RbK₅Cl₆ [C2/m], biaxially strained by +1.5% in the (100) plane; DFT (PBEsol); lattice constant a: 7.618 Å; lattice constant b: 13.56 Å; lattice constant c: 7.830 Å; density: 2.157 g/cm³; mean distance to the nearest neighbour: 3.125 Å; shortest distance from Cl to its first shell of neighbours: 3.100 Å
PtPd5 [Pmmm]; PET-OMat-S (machine-learned potential); shear modulus (Hill average): 40.75 GPa; Young's modulus (Hill average): 113.4 GPa
L21 Cu₂NiSn; DFT (PBE); lattice constant a: 6.083 Å; density: 8.984 g/cm³; mean distance to the nearest neighbour: 2.634 Å [lab value: a = 5.92 Å (Cu2AlMn type (L21))]
Sr₂SnZrO₆ [P4/mmm]; DFT-LDA; volume: 13.5 Å³ per atom